Formula	Space group	Method	Remark	Result	experimental value
Ag4Ba2In3Zn	P-4m2	r2SCAN	-	electronic DOS at the Fermi energy 0.69 per eV per atom	-
CuSc2Zn	P4/mmm	r2SCAN	-	atomic volume 17.7 Å3/atom	-
B10Ba4BrF2NaO18	P21/c	r2SCAN	-	magnitude of CQ(Br) 67.7 MHz; maximum bromine nuclear quadrupole resonance (NQR) frequency 34.0 MHz; electric field gradient Vzz at F 1.81 ×10²¹ V/m²; electric field gradient asymmetry η at the fluorine nucleus 0.91	-
CoCuGe2Zr2	P3m1	r2SCAN	-	atomic volume 16.0 Å3/atom	-
cubic pyrochlore Cd2O7Re2	-	r2SCAN	-	rigidity modulus 89.7 GPa; Young's modulus E 230 GPa; transverse contraction ratio 0.28; calculated density 8.79 g cm⁻³; bulk modulus −V(∂P/∂V) 178 GPa; universal anisotropy 0.07	density = 8.82 g/cm³ (pyrochlore, single crystal, pycnometry)
Ba2F2O	Ibam	r2SCAN	-	electron occupation of the 5p subshell per barium atom 5.9; VBM-referenced center of mass of the occupied Ba 5p partial DOS -10.71 eV; electron occupation of the 2p subshell per oxygen atom 5.5; VBM-referenced center of mass of the occupied O 2p partial DOS -0.27 eV; electron occupation of the 2p subshell per fluorine atom 5.8; VBM-referenced center of mass of the occupied F 2p partial DOS -3.53 eV	-
Ce3MnNa4S8	R-3m	r2SCAN	-	electronic DOS at the Fermi energy 0.85 per eV per atom	-
La2Rh3Ru	P63/mmc	r2SCAN	-	electric field gradient Vzz at La 3.81 ×10²¹ V/m²; electric field gradient asymmetry η at the lanthanum nucleus 0.00; magnitude of CQ(La) 19.0 MHz; maximum lanthanum nuclear quadrupole resonance (NQR) frequency 4.07 MHz; electric field gradient Vzz at Ru -3.06 ×10²¹ V/m²; electric field gradient asymmetry η at the ruthenium nucleus 0.00	-
AuHfNb	P4/nmm	r2SCAN	-	bulk elastic modulus 158 GPa	-
ZnCo(PO4)(OH)	P-1	r2SCAN+U	-	band gap pressure coefficient 9.6 meV/GPa; calculated hydrostatic deformation potential of the gap (dE_g/dlnV) -0.52 eV; calculated logarithmic volume derivative of the minimum direct bandgap -0.52 eV; slope of ln(magnetic moment) vs. ln(volume) 0.00; bulk modulus −V(∂P/∂V) 54.3 GPa	-
CaCdCl4	P2/m	r2SCAN+rVV10	-	ΔEf -2.09 eV per atom	-
MoO7P2	C2	r2SCAN+U	-	magnetic moment per atom 0.00 μ_B/atom	-
AuNb6Ta	Amm2	r2SCAN	metallic, and in good metals electrons carry most of the heat	bulk/shear modulus ratio 3.47; longitudinal sound velocity 4.87 km/s; shear-wave speed cs 2.22 km/s; Debye sound velocity vD 2.50 km/s; Debye temperature (ΘD) 285 K; κL,min 0.76 W/m-K	-
MgPt6Sb	Fm-3m	r2SCAN	-	Drude plasma frequency 3.98 eV; √⟨v_F²⟩ 3.80 ×10⁵ m/s; electrical resistivity times electron MFP 13.9 ×10⁻¹⁶ Ω m²	-
KMoO2F3	Imma	r2SCAN + SOC	-	band gap Eg including spin-orbit coupling (r2SCAN) 3.91 eV	-
Ba3CuSi2	Pnma	r2SCAN	-	ΔEf -0.31 eV per atom	-
NH4BC4N4	I41/a	r2SCAN+rVV10	-	dNN(H–N) 1.03 angstrom; dNN(C–N) 1.15 angstrom; dNN(C–B) 1.58 angstrom	-
C2Hf2Ti	C2/m	r2SCAN	-	stiffness coefficient c46 3.6 GPa	-
CaPbI4	C2/m	r2SCAN+rVV10	-	calculated band gap Eg 3.06 eV	-
Mn2Ta3W	P4/mmm	r2SCAN	-	R at λ = 450 nm 57 %; R at λ = 550 nm 57 %; R at λ = 633 nm 57 %; R at λ = 650 nm 57 %	-
silver vanadium trioxide	P21/m	r2SCAN	-	electron mass parallel to the b-axis 2.5 m₀; me* (9° from a*) 3.0 m₀; electron m* at 9° relative to the c axis 5.2 m₀	-
C14H18N2O4	P-1	r2SCAN+rVV10	-	atomic volume 8.2 Å3/atom	-
AgLa4Sc	P4/mmm	r2SCAN	-	dNN(La–Ag) 3.29 angstrom; dNN(La–Sc) 3.55 angstrom	-
Co2Ta2Ti3	C2/m	r2SCAN	-	cobalt site moment 0.55 μ_B	-